DFT results

tetragonal SrSn₂O₅ (strontium tin oxide) [P4₂/mnm, #136]; DFT-r2SCAN; volume per atom 15.7 A^3/atom
orthorhombic Ni₂Sc₂O₅ (nickel scandium oxide) [Cmc2₁, #36]; r²SCAN+U; volume per atom 10.2 A^3/atom
Sr2Ge2Si [P21/m]; DFT-r2SCAN; volume per atom 26.1 A^3/atom
hexagonal Ba₃TiN₃ (barium titanium nitride) [P6₃/m, #176]; DFT-r2SCAN; heat of formation -0.99 eV per atom